Crystal; Symmetry; Theory; Result
ordered Si0.375Ge0.625; P-43m, No. 215; MACE-MPA-0 (machine-learned potential); K_0 76 GPa
Co2Ni2Pd; R-3m; PBEsol; heat of formation 0.09 eV per atom